First-principles data

trigonal CaClF [P3m1], 2D sheet, 1-layer-thick film; LDA (remark: doubtful); valence band maximum below the vacuum level: 6.31 eV